Computed values

Compound  Case  Theory  Remark  Thermodynamic threshold (T = 0 K) [eV]
polar dissociation of an isolated InHI molecule to InH⁺ and I⁻ by electron impact  -  PBE0-D3(BJ)//ωB97X-D3(BJ)  not checked against measurements  6.69
the gas-phase dissociative electron attachment e⁻ + GeMe3(OSiH3) → GeMe2(OSiH3)⁻ + CH3  -  B2GP-PLYP-D3(BJ)//ωB97X-D3(BJ)  not checked against measurements  1.63
gas-phase dissociative ionization e⁻ + GaMeF → GaF + CH3⁺ + 2 e⁻  -  CCSD(T)//ωB97X-D3(BJ)  not checked against measurements  10.49
the gas-phase ion-pair formation e⁻ + CHF2CF2 → C2HF3⁺ + F⁻ + e⁻  parent molecule: 1,1,2,2-tetrafluoroethyl radical  r2SCAN-D4//ωB97X-D3(BJ)  not checked against measurements  9.11
electron-induced loss of a singly charged chlorine cation from gas-phase SiCl<sub>2</sub>Br leaving neutral SiClBr and 2 free electrons  -  r2SCAN-D4//ωB97X-D3(BJ)  not checked against measurements  16.17
gas-phase dissociative electron attachment e⁻ + ZnMe2 → ZnMe⁻ + CH3  -  r2SCAN-D4//ωB97X-D3(BJ)  not checked against measurements  2.21
the gas-phase dissociative electron attachment e⁻ + Ir(iPr-amd)(CO) → Ir(iPr-amd)⁻ (rearranged) + CO  iPr-amd: N,N'-diisopropylacetamidinato  PBE0-D3(BJ)//ωB97X-D3(BJ)  not checked against measurements; includes a large, rough spin-orbit shift; a ground state's spin is unsure  2.67
gas-phase dissociative ionization e⁻ + Al(iPr)3 → Al(iPr)2 + iPr⁺ + 2 e⁻  -  B2GP-PLYP-D3(BJ)//ωB97X-D3(BJ)  not checked against measurements  10.30
electron-impact cracking of CrH<sub>2</sub> gas to CrH⁺ + H + 2e⁻  -  PBE0-D3(BJ)//ωB97X-D3(BJ)  not checked against measurements  9.70
the gas-phase dissociative electron attachment e⁻ + RuCp(allyl)(CO) → Ru(allyl)(CO)⁻ + Cp  -  B2GP-PLYP-D3(BJ)//ωB97X-D3(BJ)  not checked against measurements; a ground state's spin is unsure  3.26
dissociative attachment process e + RhCl₂(OH) → Cl + RhCl(OH)⁻ in the gas phase  -  B2GP-PLYP-D3(BJ)//ωB97X-D3(BJ)  not checked against measurements; a ground state's spin is unsure  -0.23
gas-phase dissociative electron attachment e⁻ + n-Si4H10 → SiH3SiH2SiH2SiH2⁻ + H  parent molecule: tetrasilane  PBE0-D3(BJ)//ωB97X-D3(BJ)  not checked against measurements  1.55